DFT results

## Hf4MoSi3C8 (space group P3m1)
mBEEF results
cell volume per atom: 13.2 Å^3/atom